First-principles data

## zinc blende ZnO with Al on 8.33% of the cation sites and compensating vacancies on 4.17% of the cation sites, stress-free, one quasi-random Zn42Al4O48 cell
r²SCAN results
remark: not checked against measurements
energy relative to the wurtzite phase: 22.6 meV per formula unit

## (Ca, Ti)-codoped Al0.67Sc0.33N in the rocksalt structure (8.33% and 8.33% of cation sites, respectively), stress-free, Al24Sc16Ti4Ca4N48 SQS supercell, one configuration
LDA results
remark: the same calculation in r2SCAN+rVV10 missed its lab check
energy relative to the wurtzite phase: -38.6 meV per formula unit